Computed values

Formula	Space group	Functional	Result
Ni₃Pd₅Se₈	C2/m, #12	r2SCAN meta-GGA	mass per unit volume 7.944 g/cm³; mean distance to the closest neighbouring atom 2.462 Å; unit cell dimension a 13.70 Å; length of lattice vector b 7.269 Å; lattice constant c 5.667 Å; lattice parameter β (conventional cell) 97.02 deg
Hf2ZrTi3In2	Fmmm	r2SCAN meta-GGA	mass per unit volume 8.574 g/cm³; mean distance to the closest neighbouring atom 3.036 Å; unit cell dimension a 8.572 Å; length of lattice vector b 8.601 Å; lattice constant c 8.631 Å; mean bond length at the Ti site for 12-fold coordination 3.041 Å